BiSeI (space group Pnma); r2SCAN+rVV10; shear modulus 9.8 GPa; Young modulus 25.3 GPa; Poisson ratio 0.30; calculated density 6.95 g/cm^3; bulk modulus 19.9 GPa; elastic anisotropy index Aᵁ 1.3; vs experiment: density = 7.16 g/cm³ (298 K, X-ray)
orthorhombic AgInSnZr (space group #47); DFT-r2SCAN; DOS(E$_{F}$) 0.35 per eV per atom
rhombohedral AcLa$_{3}$O$_{14}$Zr$_{4}$ (space group #166); DFT-r2SCAN; formation energy per atom -3.79 eV per atom
monoclinic Br$_{3}$CdHg (space group #12); r2SCAN+rVV10; calculated direct gap E$_{g}$,dir with spin-orbit coupling included 2.83 eV